Calculated properties

Calculations on Mn2O5Sc (space group Cmcm, No. 63) with r2SCAN yield a density of 4.28 g/cc, a formation energy with respect to competing phases of 57 meV/atom, a cohesive energy of 5.66 eV atom⁻¹ and a DOS at the Fermi level of 0.11 per eV per atom.
With r2SCAN, we obtain for GdLuCo2O6 (space group Pmc21) a density of 8.84 g/cc, a formation energy with respect to competing phases of 5 meV/atom and a cohesive energy of 6.05 eV atom⁻¹.